DFT results

optB88-vdW on rev-vdW-DF2 geometries predicts that an ordered monolayer of the thiol C11H24S (R-SH → RS* + ½ H2, R = undecyl) on unmodified tantalum (110) (remark: not checked against measurements; a small difference, which magnifies errors) has a reaction energy per additional molecule as coverage goes from 3.72 to 4.35 nm⁻² (negative if favourable) of -3.6 eV and a reaction energy per additional molecule as coverage goes from 4.35 to 5.21 nm⁻² (negative if favourable) of -3.1 eV.